DFT results

Within RPBE//r2SCAN+rVV10, the reaction O-AlMe(OiPr)* + NH3 → O-Al(NH2)(OiPr)* + CH4 (co-reactant's ligand exchange; following O-H* + AlMe2(OiPr) → O-AlMe(OiPr)* + CH4; the grafted Al is bonded to one O and one OH of the surface) on α-cristobalite SiO2(101) with 4.9 single silanols per nm² (1.63 nm² cell) (remark: r2SCAN+rVV10 missed its lab check on barriers) is found to have an activation barrier from the adsorbed state of 1.70 eV, an E_TS relative to separated reactants of 1.02 eV and a ΔE‡_rev (adsorbed products) of 1.57 eV.